Computed values

[HSE06] cubic Sc2RuNi (Fm-3m), neutral Ni vacancy, 32 atoms per supercell, pure elements as reference (remark: doubtful: it includes the strain energy of another functional's geometry): E_f = 1.7 eV
[r²SCAN] rhombohedral ordered Mg0.5Cd0.25Zn0.25Te (R3m), neutral Te-on-Cd antisite defect, 32 atoms per supercell, pure elements as reference: E_f = 2.7 eV
[HSE06] tetragonal ordered Mg0.25Cd0.5Zn0.25Se (P-42m), neutral Mg-on-Zn antisite defect, 32 atoms per supercell, pure elements as reference: E_f = -1.1 eV
[r²SCAN] orthorhombic Ca2MgPAs (Cmc21), neutral P vacancy, 30 atoms per supercell, pure elements as reference: E_f = 4.2 eV
[PBEsol] tetragonal In5NP4 (I-4), neutral In-on-P antisite defect, 30 atoms per supercell, pure elements as reference: E_f = 2.5 eV
[optB88-vdW] tetragonal Ti3PtO (I4/mcm), neutral Ti vacancy (14-fold site), 40 atoms per supercell, pure elements as reference (remark: doubtful: it includes the strain energy of another functional's geometry): E_f = 1.0 eV
[r²SCAN] monoclinic RbScCr2O8 (C2/m), neutral Sc-on-Cr antisite defect, 36 atoms per supercell, pure elements as reference (remark: doubtful): E_f = 1.1 eV
[LDA] hexagonal LaCoNi (P-6m2), neutral N interstitial, 24 atoms per supercell, pure elements as reference (remark: doubtful: it includes the strain energy of another functional's geometry): E_f = -1.1 eV
[PET-OMat-S (machine-learned potential)] tetragonal Cs2MgI4 (I4/mmm), neutral I vacancy (next to 2 Mg), 35 atoms per supercell, pure elements as reference: E_f = 2.0 eV
[PBEsol] tetragonal Al3N2P (I-4m2), neutral P vacancy, 54 atoms per supercell, pure elements as reference: E_f = 0.8 eV
[PBEsol] Hf4FeZn3 (P4/mmm), neutral Fe vacancy, 32-atom cell, from the pure elements: E_f = 1.5 eV
[r²SCAN] tetragonal Ca2TaPt3Si4 (P-4m2), neutral Ta vacancy, 40 atoms per supercell, pure elements as reference: E_f = 1.6 eV
[r²SCAN+D3(BJ)] hexagonal Zr4InGeN2 (P-6m2), neutral Ge-on-In antisite defect, 32 atoms per supercell, pure elements as reference: E_f = 0.1 eV
[PET-MAD-S 1.6 (machine-learned potential)] rhombohedral Be3Nb (R-3m), neutral Nb vacancy (16-fold site), Nb-rich limit, 48-atom supercell: E_f = 3.8 eV
[AM05] rhombohedral Cd5Zn2Se3Te4 (R3m), neutral Cd vacancy (site 1 of 5), 42 atoms per supercell, pure elements as reference (remark: doubtful: it includes the strain energy of another functional's geometry): E_f = 3.2 eV
[SevenNet-0 (machine-learned potential)] tetragonal BaAl2Sn2 (P4/nmm), neutral Al-on-Sn antisite defect (4-fold site), 30 atoms per supercell, pure elements as reference (remark: doubtful: it relaxed to a cell whose proportions differ from the given one's by over 8%): E_f = 0.2 eV
[LDA] trigonal Ge5C (P-3m1), neutral native C interstitial, Ge-rich limit, 36-atom supercell (remark: doubtful: it includes the strain energy of another functional's geometry): E_f = -1.5 eV
[HSE06+D3(BJ)] monoclinic SbSI (C2/m), neutral He interstitial, 36 atoms per supercell, pure elements as reference (remark: doubtful: it includes the strain energy of another functional's geometry): E_f = 0.3 eV
[SevenNet-l3i5 (machine-learned potential)] trigonal ordered HfS0.5Se1.5 (P3m1), neutral Se-on-S antisite defect, 24 atoms per supercell, pure elements as reference (remark: doubtful: it includes the strain energy of another functional's geometry): E_f = 0.4 eV
[r²SCAN] trigonal Mg2Tl (P31m), neutral Tl vacancy (site 1 of 2), Mg-rich limit, 54-atom supercell: E_f = 0.6 eV
[PBEsol] tetragonal Sc3Pd12Al (P4/mmm), neutral B interstitial, 32 atoms per supercell, pure elements as reference: E_f = -1.4 eV
[PET-OMAD-S (machine-learned potential)] monoclinic TiRu6Si5 (C2/m), neutral Si vacancy (site 3 of 3), 36 atoms per supercell, pure elements as reference: E_f = 1.6 eV
[PBEsol] cubic Ba3Nb4O12 (Im-3m), neutral O vacancy, 38 atoms per supercell, pure elements as reference: E_f = 6.3 eV
[r²SCAN+SOC] monoclinic SrLa3Al8 (Cm), neutral native La interstitial, 36 atoms per supercell, pure elements as reference (remark: doubtful: it includes the strain energy of another functional's geometry): E_f = 5.3 eV